When BeInAlSiP$_4$ in I-4, no. 82 is calculated with DFT-r2SCAN, the heat of formation is -0.47 eV per atom.
We ran DFT-r2SCAN on Tl2Ag7Zn16Al7Te32 in Cm and found that its modulus of rigidity is 19 GPa and its Young's modulus (Y) is 51 GPa.
When Na$_2$Te$_2$O$_7$ in Imma, no. 74 is calculated with DFT-r2SCAN, the bulk modulus B is 112 GPa.
We ran r2SCAN+U on CaMg$_{14}$CoO$_{16}$ in Pmmm, no. 47 and found that its computed bandgap is 3.48 eV.
We ran r2SCAN+rVV10 on SnSb2 in P-3m1 and found that its bulk modulus B is 42 GPa.
When Ca$_2$Rh$_2$Al in Immm, no. 71 is calculated with DFT-r2SCAN, the equilibrium crystal shape (ECS) elongation is 1.04, the ECS flatness is 1.28, the Wulff area ratio A$_{hkl}$/A$_{total}$ for the dominant form is 31 %, the average surface energy of the equilibrium crystal shape is 1.09 J/m², the nanoparticle formation energy (size 5 nm) is -0.493 eV per atom and the degree of sphericity of the equilibrium crystal habit is 0.94.
We ran HSE06+D3 on rubidium germanium tribromide in R3c, no. 161 and found that its heat of formation is -1.17 eV per atom.
We ran DFT-r2SCAN on Mg$_7$Ta$_6$O$_{15}$ in Pm-3n, no. 223 and found that its density ρ is 8.08 g/cm3 and its energy of cohesion is 6.26 eV per atom.
When the (110) surface plane of ditungsten pentoxide in C2/c, no. 15 is calculated with DFT-r2SCAN (remark: perhaps lowered by a distortion), the surface formation energy is 0.84 J/m².
We ran DFT-r2SCAN on CuMg$_4$Zn$_4$Be$_6$AlTe$_{16}$ in I-4, no. 82 and found that its bulk modulus B is 49 GPa.
When HfNbN$_2$ in R-3m, no. 166 is calculated with DFT-PBEsol, the volume is 10.9 A^3/atom.
We ran DFT-r2SCAN on calcite-type FeBO3 in R-3c and found that its average surface energy of the equilibrium crystal shape is 0.88 J/m², its Wulff area ratio A$_{hkl}$/A$_{total}$ for the dominant form is 72 %, its ECS flatness is 1.34, its equilibrium crystal shape (ECS) elongation is 1, its degree of sphericity of the equilibrium crystal habit is 0.88 and its nanoparticle formation energy (size 5 nm) is -2.048 eV per atom.
We ran r2SCAN+rVV10 on CsTaAs$_2$ in C2/c, no. 15 and found that its bulk modulus B is 16 GPa.
When SrBi$_2$O$_4$ in C2/m, no. 12 is calculated with r2SCAN+U, the magnetization M is 0.00 μB/atom.
When ILa2NaSb2SeTe in #129 is calculated with r2SCAN+rVV10, the volume is 29.8 A^3/atom.
When Cr$_{12}$As$_{24}$H in Pm, no. 6 (no spin) is calculated with DFT-r2SCAN, the heat of formation is 0.01 eV per atom.